Simulation summary

At the PBEsol+D3(BJ) level, MgCdSTe (space group P3m1) ([0001] axis strained uniaxially by -0.5%) shows a strain energy of 0.106 meV/atom and a uniaxial normal stress (compression negative) of -0.242 GPa.

At the r2SCAN meta-GGA level, CaRhGeSi2 (space group I4mm) shows a formation energy from the elements of -0.62 eV per atom.

According to r2SCAN meta-GGA, Cu2ZnCl4 (space group P-42m) (in the unit cell of Cu2ZnBr4) (remark: without LO-TO splitting) has a maximum zone-center phonon frequency (no LO-TO splitting) of 249 cm⁻¹.

According to Stillinger-Weber (force field), Hg5S4Te (space group I-4) has a volume of 26.6 Å³ per atom.